Computed values

TaNbN (P3m1, no. 156), neutral H interstitial, 27-atom supercell / LDA / DOS within ~0.4 eV of EF: 0.420 states/eV per atom
HfTi7Si8 (Pm) / PW91 / DOS within ~0.4 eV of EF: 0.405 states/eV per atom
TiTaC (Imma, no. 74), neutral Ta interstitial, 24-atom supercell / PBEsol / DOS within ~0.4 eV of EF: 0.565 states/eV per atom
ordered InP0.25As0.25Sb0.5 (R3m, no. 160), at a (0001) biaxial strain of -0.5% / vdW-DF-cx / DOS within ~0.4 eV of EF: 0.063 states/eV per atom
Pt2SSe2Te (P3m1), P substituting for S, 1 in 4 / LDA / DOS within ~0.4 eV of EF: 0.292 states/eV per atom
TiTaCN (R3m) / MS2 / DOS within ~0.4 eV of EF: 0.325 states/eV per atom
ordered GeS1.4Se0.6 (P3m1, no. 156) / r2SCAN+D3(BJ)-ATM (remark: doubtful) / DOS within ~0.4 eV of EF: 0.118 states/eV per atom
L12 HfIr3, Cu substitutional on Ir, site fraction 1/24 / PBE / DOS within ~0.4 eV of EF: 0.711 states/eV per atom
Be12Ti (I4/mmm), neutral Be vacancy (14-fold site), 52-atom cell / LAK / DOS within ~0.4 eV of EF: 0.206 states/eV per atom
face-centered cubic Pt / PBE (remark: doubtful) / DOS within ~0.4 eV of EF: 1.569 states/eV per atom
Nb4C2PS (P-6m2), O substituting for C, under +2.4% of biaxial strain in the (0001) plane, 1 in 8 / PBE / DOS within ~0.4 eV of EF: 0.438 states/eV per atom
NiCoSi4 (R-3m, no. 166), Cu substitutional on Ni, site fraction 1/4 / PBE / DOS within ~0.4 eV of EF: 0.218 states/eV per atom